Computed values

We ran r²SCAN on HSE06 geometries on a pair made of fluorine substituting for carbon and boron substituting for carbon in 4H-SiC (4H polytype, charge +1, spin 1/2, on the quasi-cubic site of C and the quasi-cubic site of C, about C1 symmetry, nucleus: Si with 2 C at 1.83 to 1.84 Å and 1 B at 1.87 Å, 3.42 Å from the atom with the most spin) (remark: this charge is never the stable one) and found that its atomic spin population (Voronoi partitioning) is 0.153 electrons. When Sn on Si's site in β-Si3N4 in P63/m (charge -1, spin 1/2, about Cs symmetry, nucleus: Si with 4 N at 1.68 to 1.76 Å, 3.07 Å from the atom with the most spin, mean of 2 alike) is calculated with PBEsol on HSE06 geometries (remark: this charge is never the stable one), the atomic spin population (Voronoi partitioning) is 0.005 electrons. When interstitial N next to interstitial O in diamond cubic Si in Fd-3m (charge 0, spin 1/2, about Cs symmetry, nucleus: Si with 1 N at 1.75 Å and 3 Si at 2.32 to 2.42 Å, 2.72 Å from the atom with the most spin) is calculated with HSE06 (remark: this charge is never the stable one), the atomic spin population (Voronoi partitioning) is 0.028 electrons, the s-projected spin magnetization within the atom's PAW sphere is 0.004 electrons and the N_d↑ − N_d↓ in the atom's PAW sphere is 0.006 electrons. We ran HSE06 on a pair made of an oxygen interstitial and silicon substituting for hafnium in monoclinic HfO2 in P21/c (charge +1, spin 1/2, about C1 symmetry, nucleus: Si with 6 O at 1.72 to 1.88 Å, part of the defect, 1.83 Å from the atom with the most spin) and found that its atomic spin population (Voronoi partitioning) is -0.007 electrons, its s-projected spin magnetization within the atom's PAW sphere is -0.002 electrons, its N_p↑ − N_p↓ in the atom's PAW sphere is -0.004 electrons and its N_d↑ − N_d↓ in the atom's PAW sphere is -0.002 electrons. We ran PBEsol on HSE06 geometries on Mg on Si's site next to N on O's site in alpha-quartz SiO2 in P3221 (charge +1, spin 1, about C1 symmetry, nucleus: Si with 3 O at 1.59 to 1.60 Å and 1 N at 1.93 Å, 1.93 Å from the atom with the most spin) and found that its atomic spin population (Voronoi partitioning) is 0.045 electrons.